Simulation summary

α-cristobalite SiO2(101) with a single-silanol density of 4.9 nm⁻², band of the O-H stretch of weakly hydrogen-bonded OH bonded to Si (one mode per cell) at the reacting site before the step Ge-O-H* + Hf(NMe2)4 → Ge-O-Hf(NMe2)3* + HNMe2 (earlier: GeCl4 binds at O-H and loses Cl as HCl, then H2O replaces the grafted group's Cl with OH, releasing HCl (three times)), cell area 1.6 nm²; GGA-PBEsol; ⟨d⟩ of the stretching bonds: 0.977 Å